Relaxed structures from a DFT study of the reaction O-H* + InEt3 → O-InEt2* + C2H6 (first ligand exchange) on hydroxylated α-Al2O3(0001), with 15.3 bridging OH per nm²

They can include metastable forms, forms that only their symmetry keeps from distorting, and reference structures, such as a clean host or a free molecule. Many lattices were held, and may come from another functional. Learned potentials proposed many of the starting structures, and made any amorphous part.

A slab (49 Al, 6 C, 36 H, 1 In and 84 O atoms), relaxed in r2SCAN+rVV10 with the first 35 atoms held:
176
Lattice="12.5758 0 0 -6.2879 10.891 0 0 0 25" pbc="T T F"
Al 0.001 0 6
Al 8.085 1.556 6
Al 3.594 3.112 6
Al -0.897 4.668 6
Al 7.187 6.224 6
Al 2.696 7.78 6
Al -1.796 9.335 6
O 11.002 0.59 6.137
O 1.299 1.069 6.137
O 3.871 1.453 6.137
O 6.511 2.146 6.137
O 9.383 2.625 6.137
O -0.621 3.009 6.137
O 2.019 3.702 6.137
O 4.892 4.181 6.137
O 7.464 4.565 6.137
O -2.472 5.258 6.137
O 0.401 5.737 6.137
O 2.972 6.121 6.137
O 5.612 6.814 6.137
O -4.091 7.293 6.137
O -1.519 7.677 6.137
O 1.121 8.369 6.137
O 3.994 8.848 6.137
O 6.565 9.233 6.137
O -3.37 9.925 6.137
O -0.498 10.404 6.137
O 2.074 10.788 6.137
Al 5.39 1.038 7.002
Al 0.899 2.594 7.002
Al 8.984 4.149 7.002
Al 4.492 5.705 7.002
Al 0.001 7.261 7.002
Al -4.49 8.817 7.002
Al 3.594 10.373 7.002
Al 2.695 0.519 7.279
Al 10.78 2.075 7.279
Al 6.289 3.631 7.278
Al 1.797 5.186 7.279
Al -2.694 6.742 7.279
Al 5.392 8.299 7.278
Al 0.898 9.855 7.277
O 4.275 0.067 8.277
O 6.788 0.559 8.276
O 9.596 0.93 8.279
O -0.215 1.622 8.278
O 2.296 2.115 8.276
O 5.107 2.488 8.277
O 7.869 3.179 8.277
O 10.381 3.67 8.276
O 0.616 4.044 8.278
O 3.378 4.735 8.279
O 5.889 5.226 8.276
O 8.701 5.599 8.277
O -1.112 6.29 8.279
O 1.397 6.785 8.279
O 4.21 7.156 8.277
O 6.972 7.846 8.279
O -3.093 8.338 8.275
O -0.28 8.711 8.28
O 2.479 9.401 8.279
O 4.99 9.893 8.277
O -4.774 10.267 8.277
Al 8.084 1.557 9.148
Al 2.698 7.779 9.142
Al -1.797 9.334 9.148
Al 3.594 3.111 9.151
Al -0.896 4.667 9.152
Al 7.189 6.222 9.151
Al -6.285 10.889 9.15
Al 5.385 1.042 9.604
Al 0.897 2.593 9.608
Al 8.982 4.149 9.608
Al 4.493 5.704 9.606
Al -0.001 7.263 9.609
Al -4.492 8.816 9.608
Al 3.592 10.375 9.604
O 2.965 6.342 10.45
O 8.356 0.107 10.466
O 11.191 0.475 10.458
O 1.113 0.962 10.462
O 3.869 1.678 10.46
O 6.697 2.034 10.459
O 9.196 2.514 10.457
O -0.621 3.233 10.461
O 2.204 3.589 10.463
O 4.706 4.075 10.463
O 7.463 4.787 10.461
O -2.286 5.143 10.463
O 0.215 5.633 10.464
O 5.802 6.7 10.458
O 8.301 7.186 10.463
O -1.52 7.901 10.458
O 1.314 8.266 10.477
O 3.803 8.746 10.469
O 6.564 9.455 10.459
O -3.186 9.811 10.463
O -0.691 10.299 10.451
Al 2.696 0.515 11.386
Al 10.784 2.071 11.384
Al 6.291 3.628 11.387
Al 1.795 5.182 11.386
Al -2.691 6.739 11.388
Al 5.401 8.294 11.385
Al 0.876 9.859 11.372
Al 12.557 0.018 11.718
Al 8.069 1.577 11.716
Al 3.571 3.131 11.718
Al -0.922 4.682 11.722
Al 7.17 6.241 11.719
Al 2.689 7.777 11.698
Al -1.818 9.352 11.715
O 9.612 1.085 12.53
O 4.228 7.315 12.531
O -0.261 8.889 12.544
O 6.93 0.444 12.573
H 4.819 0.609 12.628
O -0.425 1.536 12.622
O 2.447 1.997 12.603
O 5.112 2.659 12.568
O 7.661 3.092 12.623
O 10.524 3.549 12.597
O 0.623 4.218 12.566
O 3.168 4.656 12.618
O 6.042 5.111 12.606
H 3.926 5.268 12.634
O 8.71 5.768 12.565
O -1.317 6.208 12.617
O 1.553 6.683 12.606
H -0.561 6.821 12.627
O 6.767 7.764 12.62
O -2.933 8.222 12.609
H 7.52 8.381 12.649
O 5.137 9.776 12.598
H 3.078 9.958 12.579
O -4.767 10.432 12.562
O -2.216 10.876 12.619
H 0.328 2.152 12.653
H 8.418 3.704 12.654
O 2.332 9.324 12.675
H 2.834 1.716 13.437
H -1.703 3.263 13.446
H 6.43 4.835 13.441
H 1.932 6.401 13.445
H -2.552 7.953 13.45
H 5.494 9.495 13.446
H 7.135 0.254 13.493
H 9.79 1.243 13.459
H 5.27 2.928 13.473
H 0.788 4.462 13.477
H 8.876 6.024 13.474
H 4.394 7.454 13.465
H -0.133 9.129 13.468
H -4.603 10.679 13.473
H -0.654 7.462 14.823
H 10.581 0.261 14.901
H 8.416 1.71 14.902
H 3.156 6.448 14.925
In 2.307 9.186 15.014
H -0.44 10.058 15.025
H 5.412 7.646 15.068
C 9.749 0.088 15.595
C 3.296 7.295 15.608
C 0.168 9.347 15.603
C 8.915 1.355 15.812
C -0.564 8.012 15.766
C 4.783 7.45 15.947
H 9.514 2.196 16.188
H -1.578 8.137 16.172
H 5.197 6.551 16.421
H 8.12 1.184 16.545
H 2.749 7.013 16.518
H -0.027 7.351 16.453
H 3.939 10.698 16.542
H 4.952 8.283 16.636
H 0.266 9.832 16.584

A slab (49 Al, 4 C, 30 H, 1 In and 84 O atoms), relaxed in r2SCAN+rVV10 with the first 35 atoms held:
168
Lattice="12.5758 0 0 -6.2879 10.891 0 0 0 25" pbc="T T F"
Al 0.001 0 6
Al 8.085 1.556 6
Al 3.594 3.112 6
Al -0.897 4.668 6
Al 7.187 6.224 6
Al 2.696 7.78 6
Al -1.796 9.335 6
O 11.002 0.59 6.137
O 1.299 1.069 6.137
O 3.871 1.453 6.137
O 6.511 2.146 6.137
O 9.383 2.625 6.137
O -0.621 3.009 6.137
O 2.019 3.702 6.137
O 4.892 4.181 6.137
O 7.464 4.565 6.137
O -2.472 5.258 6.137
O 0.401 5.737 6.137
O 2.972 6.121 6.137
O 5.612 6.814 6.137
O -4.091 7.293 6.137
O -1.519 7.677 6.137
O 1.121 8.369 6.137
O 3.994 8.848 6.137
O 6.565 9.233 6.137
O -3.37 9.925 6.137
O -0.498 10.404 6.137
O 2.074 10.789 6.137
Al 5.391 1.038 7.002
Al 0.899 2.594 7.002
Al 8.984 4.149 7.002
Al 4.492 5.705 7.002
Al 0.001 7.261 7.002
Al -4.491 8.817 7.002
Al 3.594 10.373 7.002
Al 2.696 0.52 7.279
Al 10.78 2.075 7.278
Al 6.287 3.63 7.279
Al 1.798 5.187 7.28
Al -2.694 6.741 7.277
Al 5.391 8.298 7.277
Al 0.9 9.856 7.278
O 4.278 0.068 8.285
O 6.786 0.558 8.279
O 9.599 0.933 8.276
O -0.214 1.624 8.278
O 2.296 2.114 8.279
O 5.104 2.486 8.282
O 7.869 3.175 8.279
O 10.382 3.669 8.274
O 0.614 4.048 8.28
O 3.376 4.733 8.281
O 5.889 5.223 8.269
O 8.701 5.597 8.272
O -1.112 6.292 8.282
O 1.395 6.786 8.276
O 4.207 7.153 8.273
O 6.974 7.846 8.273
O -3.089 8.339 8.275
O -0.282 8.714 8.282
O 2.476 9.403 8.276
O 4.994 9.898 8.27
O -4.771 10.268 8.277
Al 0.003 0.001 9.149
Al 7.185 6.218 9.139
Al 2.697 7.781 9.147
Al -1.794 9.335 9.148
Al 8.086 1.554 9.15
Al 3.592 3.11 9.163
Al -0.899 4.667 9.15
Al 5.383 1.044 9.615
Al 0.896 2.594 9.606
Al 8.98 4.144 9.606
Al 4.485 5.704 9.606
Al 0.003 7.265 9.606
Al -4.489 8.818 9.6
Al 3.597 10.377 9.6
O 5.81 6.695 10.44
O 8.307 7.181 10.44
O 3.817 8.746 10.434
O 6.567 9.454 10.447
O 8.365 0.129 10.452
O 11.189 0.476 10.462
O 1.107 0.964 10.468
O 3.865 1.686 10.481
O 6.693 2.033 10.471
O 9.198 2.519 10.466
O -0.62 3.228 10.461
O 2.196 3.592 10.462
O 4.705 4.076 10.458
O 7.462 4.784 10.454
O -2.282 5.139 10.453
O 0.215 5.653 10.484
O 2.954 6.352 10.45
O -1.515 7.903 10.471
O 1.306 8.255 10.482
O -3.179 9.817 10.457
O -0.676 10.296 10.48
Al 2.692 0.527 11.377
Al 10.787 2.069 11.39
Al 6.282 3.634 11.39
Al 1.81 5.197 11.392
Al -2.71 6.731 11.363
Al 5.413 8.284 11.38
Al 0.93 9.856 11.367
Al 8.063 1.583 11.72
Al 3.571 3.2 11.748
Al -0.914 4.682 11.717
Al 7.178 6.241 11.7
Al 2.763 7.807 11.71
Al -1.816 9.359 11.71
Al 6.25 10.865 11.72
O 8.703 5.749 12.543
O 4.282 7.348 12.538
O -4.761 10.447 12.544
O 6.951 0.421 12.611
H 4.806 0.629 12.645
O 9.604 1.102 12.563
O -0.435 1.489 12.642
O 2.391 2.041 12.617
O 5.099 2.66 12.579
O 7.645 3.098 12.625
O -2.022 3.545 12.607
O 0.61 4.369 12.613
O 3.14 4.692 12.598
O 6.03 5.136 12.579
O -1.386 6.197 12.616
H 4.47 6.394 12.579
O 6.808 7.769 12.586
O -2.954 8.232 12.583
H 7.571 8.37 12.599
O -0.268 8.838 12.62
O 2.298 9.328 12.589
O 5.116 9.745 12.573
H 3.05 9.947 12.632
O -2.221 10.885 12.624
H 0.415 1.949 12.664
H 8.39 3.725 12.656
O 1.658 6.741 12.744
H -0.755 6.922 12.673
H 1.019 3.537 12.867
H 0.884 7.312 12.882
H 7.386 0.149 13.425
H 5.358 9.381 13.43
H 9.78 1.341 13.474
H 2.756 1.745 13.457
H 5.306 2.918 13.478
H -1.636 3.306 13.455
H 6.343 4.914 13.459
H 8.892 5.973 13.455
H -2.648 7.967 13.454
H -0.176 9.268 13.475
H -4.587 10.579 13.476
In 2.601 5.489 14.456
H -0.68 5.335 14.814
H 3.507 8.61 14.763
H 5.063 6.615 14.852
H 0.94 3.408 15.151
C 4.157 6.654 15.462
C 1.109 4.384 15.623
C 3.752 8.109 15.703
C -0.216 5.132 15.783
H 4.553 8.683 16.191
H -0.075 6.097 16.283
H -0.939 4.57 16.389
H 4.367 6.153 16.415
H 2.872 8.187 16.352
H 1.555 4.186 16.605

A slab (49 Al, 4 C, 30 H, 1 In and 84 O atoms), relaxed in r2SCAN+rVV10 with the first 35 atoms held:
168
Lattice="12.5758 0 0 -6.2879 10.891 0 0 0 25" pbc="T T F"
Al 0.001 0 6
Al 8.085 1.556 6
Al 3.594 3.112 6
Al -0.897 4.668 6
Al 7.187 6.224 6
Al 2.696 7.78 6
Al -1.796 9.335 6
O 11.002 0.59 6.137
O 1.299 1.069 6.137
O 3.871 1.453 6.137
O 6.511 2.146 6.137
O 9.383 2.625 6.137
O -0.621 3.009 6.137
O 2.019 3.702 6.137
O 4.892 4.181 6.137
O 7.464 4.565 6.137
O -2.472 5.258 6.137
O 0.401 5.737 6.137
O 2.972 6.121 6.137
O 5.612 6.814 6.137
O -4.091 7.293 6.137
O -1.519 7.677 6.137
O 1.121 8.369 6.137
O 3.994 8.848 6.137
O 6.565 9.233 6.137
O -3.37 9.925 6.137
O -0.498 10.404 6.137
O 2.074 10.789 6.137
Al 5.391 1.038 7.002
Al 0.899 2.594 7.002
Al 8.984 4.149 7.002
Al 4.492 5.705 7.002
Al 0.001 7.261 7.002
Al -4.491 8.817 7.002
Al 3.594 10.373 7.002
Al 2.695 0.519 7.28
Al 10.78 2.074 7.278
Al 6.289 3.631 7.278
Al 1.797 5.189 7.279
Al -2.695 6.743 7.276
Al 5.389 8.299 7.279
Al 0.9 9.853 7.278
O 4.276 0.067 8.28
O 6.787 0.559 8.276
O 9.599 0.931 8.277
O -0.213 1.622 8.277
O 2.297 2.119 8.284
O 5.107 2.489 8.281
O 7.869 3.177 8.279
O 10.379 3.67 8.272
O 0.62 4.043 8.278
O 3.379 4.731 8.281
O 5.888 5.223 8.278
O 8.698 5.598 8.275
O -1.116 6.29 8.273
O 1.399 6.783 8.276
O 4.208 7.153 8.277
O 6.972 7.846 8.278
O -3.094 8.339 8.275
O -0.284 8.711 8.275
O 2.479 9.402 8.276
O 4.992 9.894 8.274
O -4.772 10.268 8.277
Al 0.001 0 9.147
Al 8.088 1.552 9.15
Al -0.899 4.666 9.138
Al 7.187 6.222 9.148
Al -1.795 9.332 9.149
Al 3.596 3.113 9.151
Al 2.697 7.781 9.161
Al 5.39 1.034 9.606
Al 0.9 2.599 9.612
Al 8.979 4.147 9.604
Al 4.489 5.707 9.604
Al -0.002 7.263 9.603
Al -4.492 8.815 9.606
Al 3.59 10.367 9.607
O -0.632 3.226 10.444
O 0.201 5.627 10.444
O 8.36 0.12 10.459
O 11.188 0.475 10.459
O 1.115 0.966 10.466
O 3.866 1.675 10.46
O 6.697 2.03 10.462
O 9.194 2.517 10.461
O 2.209 3.602 10.494
O 4.7 4.078 10.481
O 7.462 4.787 10.46
O -2.292 5.142 10.458
O 2.972 6.331 10.459
O 5.804 6.699 10.454
O 8.302 7.185 10.461
O -1.521 7.899 10.457
O 1.305 8.254 10.458
O 3.799 8.739 10.456
O 6.565 9.458 10.455
O -3.184 9.809 10.465
O -0.684 10.297 10.462
Al 2.696 0.506 11.383
Al 10.778 2.066 11.378
Al 6.298 3.624 11.378
Al 1.768 5.223 11.387
Al -2.686 6.737 11.385
Al 5.385 8.3 11.366
Al 0.906 9.845 11.381
Al 12.555 0.018 11.716
Al 8.064 1.57 11.719
Al 3.576 3.103 11.716
Al -0.926 4.673 11.694
Al 7.169 6.248 11.713
Al -1.812 9.347 11.717
Al 2.647 7.764 11.75
O 0.622 4.183 12.53
O 4.242 7.325 12.522
O 6.944 0.437 12.608
H 4.833 0.586 12.637
O 9.606 1.097 12.56
O -0.424 1.541 12.617
O 2.462 1.99 12.624
H 0.321 2.169 12.626
O 5.128 2.64 12.551
O 7.662 3.097 12.623
O -2.045 3.549 12.598
H 8.42 3.708 12.645
O 6.037 5.111 12.604
H 4.071 5.191 12.591
O 8.707 5.765 12.563
O -1.303 6.194 12.614
O 1.598 6.615 12.638
H -0.525 6.783 12.634
O 6.762 7.766 12.617
O -2.931 8.212 12.609
H 7.515 8.383 12.647
O -0.27 8.875 12.559
O 2.274 9.314 12.625
O 5.14 9.78 12.597
H 3.04 9.917 12.63
O -4.767 10.433 12.563
O -2.216 10.87 12.621
O 3.264 4.639 12.705
H 7.355 0.139 13.424
H 2.88 1.676 13.431
H -1.652 3.266 13.429
H 6.435 4.82 13.43
H 4.456 7.536 13.431
H -2.521 7.924 13.429
H 5.518 9.489 13.431
H 9.786 1.347 13.467
H 5.324 2.846 13.465
H 0.627 4.455 13.455
H 8.87 6.034 13.468
H -0.101 9.13 13.466
H -4.61 10.693 13.472
In 2.363 5.854 14.42
H 1.113 2.69 14.766
H 3.69 8.848 14.873
H 4.948 6.563 15.031
H -0.165 4.877 15.139
C 0.841 4.714 15.548
C 4.001 6.774 15.543
C 1.133 3.222 15.722
C 3.83 8.276 15.796
H 2.123 3.057 16.162
H 4.69 8.703 16.327
H 0.405 2.732 16.381
H 2.946 8.476 16.411
H 0.835 5.211 16.526
H 4.052 6.241 16.499

A slab (49 Al, 4 C, 30 H, 1 In and 84 O atoms), relaxed in r2SCAN+rVV10 with the first 35 atoms held:
168
Lattice="12.5758 0 0 -6.2879 10.891 0 0 0 25" pbc="T T F"
Al 0.001 0 6
Al 8.085 1.556 6
Al 3.594 3.112 6
Al -0.897 4.668 6
Al 7.187 6.224 6
Al 2.696 7.78 6
Al -1.796 9.335 6
O 11.002 0.59 6.137
O 1.299 1.069 6.137
O 3.871 1.453 6.137
O 6.511 2.146 6.137
O 9.383 2.625 6.137
O -0.621 3.009 6.137
O 2.019 3.702 6.137
O 4.892 4.181 6.137
O 7.464 4.565 6.137
O -2.472 5.258 6.137
O 0.401 5.737 6.137
O 2.972 6.121 6.137
O 5.612 6.814 6.137
O -4.091 7.293 6.137
O -1.519 7.677 6.137
O 1.121 8.369 6.137
O 3.994 8.848 6.137
O 6.565 9.233 6.137
O -3.37 9.925 6.137
O -0.498 10.404 6.137
O 2.074 10.789 6.137
Al 5.391 1.038 7.002
Al 0.899 2.594 7.002
Al 8.984 4.149 7.002
Al 4.492 5.705 7.002
Al 0.001 7.261 7.002
Al -4.491 8.817 7.002
Al 3.594 10.373 7.002
Al 2.695 0.519 7.28
Al 10.78 2.074 7.278
Al 6.289 3.631 7.278
Al 1.798 5.189 7.279
Al -2.694 6.743 7.277
Al 5.389 8.298 7.279
Al 0.9 9.853 7.278
O 4.276 0.067 8.28
O 6.787 0.559 8.276
O 9.599 0.931 8.276
O -0.213 1.622 8.276
O 2.297 2.118 8.283
O 5.107 2.489 8.281
O 7.869 3.177 8.278
O 10.379 3.671 8.271
O 0.62 4.043 8.278
O 3.379 4.732 8.28
O 5.889 5.223 8.277
O 8.699 5.599 8.275
O -1.116 6.29 8.273
O 1.399 6.783 8.277
O 4.208 7.153 8.278
O 6.972 7.846 8.278
O -3.094 8.339 8.275
O -0.284 8.711 8.275
O 2.479 9.401 8.277
O 4.992 9.894 8.274
O -4.773 10.269 8.278
Al 0.001 0 9.147
Al 8.088 1.552 9.149
Al -0.899 4.665 9.139
Al 7.188 6.222 9.147
Al -1.795 9.333 9.149
Al 3.596 3.113 9.15
Al 2.697 7.781 9.163
Al 5.39 1.034 9.605
Al 0.9 2.6 9.612
Al 8.979 4.148 9.604
Al 4.489 5.707 9.603
Al -0.002 7.262 9.603
Al -4.493 8.816 9.606
Al 3.59 10.367 9.607
O -0.634 3.226 10.442
O 0.203 5.627 10.445
O 8.36 0.12 10.458
O 11.188 0.475 10.459
O 1.115 0.968 10.467
O 3.867 1.675 10.46
O 6.697 2.031 10.461
O 9.194 2.517 10.461
O 2.214 3.602 10.489
O 4.703 4.078 10.478
O 7.463 4.788 10.46
O -2.292 5.143 10.458
O 2.972 6.332 10.462
O 5.803 6.699 10.455
O 8.302 7.186 10.461
O -1.521 7.9 10.455
O 1.304 8.252 10.46
O 3.799 8.739 10.457
O 6.565 9.459 10.456
O -3.185 9.81 10.465
O -0.684 10.297 10.462
Al 2.695 0.508 11.384
Al 10.779 2.067 11.378
Al 6.3 3.625 11.377
Al 1.77 5.222 11.386
Al -2.686 6.738 11.382
Al 5.383 8.3 11.368
Al 0.905 9.845 11.379
Al 12.554 0.018 11.716
Al 8.064 1.571 11.718
Al 3.579 3.104 11.715
Al -0.924 4.674 11.696
Al 7.169 6.25 11.712
Al -1.813 9.348 11.717
Al 2.643 7.761 11.755
O 5.13 2.64 12.55
O 0.628 4.176 12.512
O 4.24 7.327 12.529
O 6.942 0.438 12.607
H 4.834 0.587 12.635
O 9.606 1.097 12.559
O -0.425 1.54 12.619
O 2.463 1.996 12.629
H 0.323 2.163 12.63
O 7.663 3.098 12.621
O -2.044 3.551 12.598
H 8.421 3.709 12.644
O 6.038 5.112 12.602
H 4.084 5.195 12.573
O 8.708 5.767 12.564
O -1.303 6.198 12.608
O 1.596 6.609 12.648
H -0.523 6.785 12.63
O 6.762 7.767 12.617
O -2.931 8.213 12.609
H 7.514 8.385 12.646
O -0.27 8.876 12.559
O 2.272 9.316 12.622
O 5.138 9.78 12.597
H 3.038 9.919 12.623
O -4.767 10.435 12.563
O -2.216 10.872 12.621
O 3.277 4.645 12.696
H 7.352 0.141 13.425
H 2.886 1.675 13.431
H -1.665 3.272 13.436
H 6.434 4.823 13.43
H 4.447 7.544 13.438
H -2.519 7.923 13.428
H 5.514 9.491 13.433
H 9.785 1.338 13.469
H 5.328 2.844 13.464
H 0.698 4.337 13.458
H 8.868 6.04 13.468
H -0.098 9.127 13.467
H -4.612 10.695 13.472
In 2.381 5.838 14.422
H -0.904 5.111 14.808
H 3.537 8.938 14.82
H 1.097 3.448 15.079
H 4.889 6.732 15.134
C 1.064 4.448 15.532
C 3.903 6.91 15.584
C -0.381 4.907 15.749
C 3.644 8.407 15.772
H -0.967 4.165 16.306
H -0.418 5.838 16.324
H 2.712 8.582 16.32
H 4.445 8.895 16.34
H 1.569 4.341 16.499
H 3.931 6.411 16.559

A slab (49 Al, 4 C, 30 H, 1 In and 84 O atoms), relaxed in r2SCAN+rVV10 with the first 35 atoms held:
168
Lattice="12.5758 0 0 -6.2879 10.891 0 0 0 25" pbc="T T F"
Al 0.001 0 6
Al 8.085 1.556 6
Al 3.594 3.112 6
Al -0.897 4.668 6
Al 7.187 6.224 6
Al 2.696 7.78 6
Al -1.796 9.335 6
O 11.002 0.59 6.137
O 1.299 1.069 6.137
O 3.871 1.453 6.137
O 6.511 2.146 6.137
O 9.383 2.625 6.137
O -0.621 3.009 6.137
O 2.019 3.702 6.137
O 4.892 4.181 6.137
O 7.464 4.565 6.137
O -2.472 5.258 6.137
O 0.401 5.737 6.137
O 2.972 6.121 6.137
O 5.612 6.814 6.137
O -4.091 7.293 6.137
O -1.519 7.677 6.137
O 1.121 8.369 6.137
O 3.994 8.848 6.137
O 6.565 9.233 6.137
O -3.37 9.925 6.137
O -0.498 10.404 6.137
O 2.074 10.788 6.137
Al 5.39 1.038 7.002
Al 0.899 2.594 7.002
Al 8.984 4.149 7.002
Al 4.492 5.705 7.002
Al 0.001 7.261 7.002
Al -4.49 8.817 7.002
Al 3.594 10.373 7.002
Al 2.696 0.517 7.279
Al 10.779 2.074 7.279
Al 6.29 3.631 7.278
Al 1.796 5.191 7.278
Al -2.694 6.743 7.278
Al 5.389 8.297 7.279
Al 0.899 9.853 7.28
O 4.272 0.07 8.283
O 6.785 0.56 8.278
O 9.599 0.932 8.278
O -0.216 1.623 8.282
O 2.294 2.116 8.281
O 5.104 2.486 8.277
O 7.871 3.176 8.28
O 10.386 3.666 8.279
O 0.613 4.04 8.277
O 3.376 4.733 8.275
O 5.892 5.225 8.273
O 8.703 5.597 8.276
O -1.114 6.291 8.278
O 1.397 6.784 8.276
O 4.213 7.157 8.273
O 6.973 7.844 8.279
O -3.094 8.339 8.275
O -0.286 8.715 8.273
O 2.482 9.404 8.277
O 4.992 9.894 8.275
O -4.776 10.269 8.279
Al 3.593 3.117 9.139
Al -0.897 4.671 9.148
Al 7.192 6.218 9.149
Al 6.285 10.888 9.147
Al 8.086 1.552 9.152
Al 2.699 7.784 9.163
Al -1.795 9.333 9.151
Al 5.385 1.04 9.608
Al 0.897 2.596 9.604
Al 8.985 4.144 9.608
Al 4.497 5.71 9.598
Al 0.003 7.267 9.609
Al -4.495 8.811 9.606
Al 3.586 10.366 9.611
O 4.712 4.071 10.444
O 2.985 6.359 10.432
O 1.305 8.275 10.447
O 8.357 0.126 10.46
O 11.183 0.471 10.466
O 1.1 0.962 10.471
O 3.852 1.685 10.467
O 6.691 2.035 10.465
O 9.2 2.517 10.468
O -0.605 3.219 10.49
O 2.185 3.605 10.477
O 7.468 4.785 10.46
O -2.28 5.131 10.46
O 0.214 5.614 10.452
O 5.807 6.692 10.458
O 8.306 7.182 10.461
O -1.522 7.907 10.454
O 3.803 8.743 10.47
O 6.557 9.446 10.457
O -3.192 9.813 10.463
O -0.695 10.306 10.466
Al 2.679 0.516 11.366
Al 10.78 2.062 11.395
Al 6.293 3.627 11.386
Al 1.818 5.268 11.372
Al -2.679 6.736 11.376
Al 5.379 8.272 11.384
Al 0.897 9.854 11.384
Al 8.061 1.574 11.721
Al 3.584 3.148 11.686
Al -0.896 4.668 11.713
Al 7.178 6.234 11.716
Al -1.827 9.369 11.724
Al 6.242 10.861 11.712
Al 2.647 7.788 11.763
O 4.223 7.3 12.549
O -4.769 10.448 12.548
O 4.034 0.019 12.615
O 6.927 0.45 12.598
H 4.793 0.629 12.648
O 9.603 1.1 12.567
O 2.373 2.075 12.612
O 5.095 2.657 12.568
O 7.66 3.096 12.623
O -2.011 3.544 12.615
H 8.407 3.719 12.649
O 3.187 4.661 12.563
O 6.048 5.105 12.602
H 3.913 5.306 12.631
O 8.724 5.763 12.564
O -1.286 6.213 12.57
O 1.547 6.665 12.569
H -0.53 6.834 12.555
O 6.77 7.753 12.62
O -2.934 8.219 12.612
H 7.529 8.361 12.634
O -0.286 8.898 12.558
O 2.262 9.332 12.632
O 5.128 9.742 12.605
H 3.021 9.942 12.648
O -0.449 1.47 12.659
H 0.401 1.924 12.702
O 0.64 4.309 12.729
H 1.097 3.452 12.786
H 7.299 0.163 13.436
H 2.753 1.784 13.448
H 6.43 4.826 13.439
H -2.527 7.93 13.435
H 5.504 9.459 13.442
H 9.764 1.347 13.479
H 5.237 2.951 13.469
H -1.632 3.278 13.457
H 8.875 6.033 13.472
H 4.397 7.491 13.472
H -0.088 9.087 13.476
H -4.56 10.58 13.472
In 1.343 5.755 14.417
H -1.901 5.156 14.791
H -0.773 7.398 14.971
H 3.031 3.807 15.214
H 3.928 5.305 15.16
C 2.999 4.857 15.53
C -0.389 6.533 15.523
C -1.502 5.509 15.746
H -1.145 4.634 16.3
H -2.341 5.921 16.323
H -0.019 6.907 16.485
C 2.875 4.98 17.045
H 1.945 4.534 17.413
H 2.866 6.027 17.366
H 3.7 4.49 17.578
